Computed values

| compound | system | method | remark | removal energy (at the easiest site found, with any ligands taken from the surface) [eV] |
|---|---|---|---|---|
| H/Al(110) with 26.7 H atoms nm⁻² adsorbed on the originally clean surface | removal of one surface atom as Al(g), 0.90 nm² cell | r²SCAN+rVV10 | not checked against measurements; a rebuilt layer, which a real surface needn't reach; an upper bound | 3.62 |